DFT results

Ba4CN4 (Pnma) / DFT-r2SCAN / mean Bader charge (Ba) 1.33 e / mean Bader charge (C) 1.55 e / mean Bader charge (N) -1.72 e